We ran DFT (LDA) on TaW2MoSe8 (Pmm2, no. 25) (+1% biaxial strain in the (010) plane) (remark: doubtful) and found that its DOS within ~0.4 eV of E_F is 0.256 states/eV per atom. We ran revPBE+D3(BJ) on MgPbS2 (P4/mmm) and found that its formation energy from the elements is -1.02 eV/atom.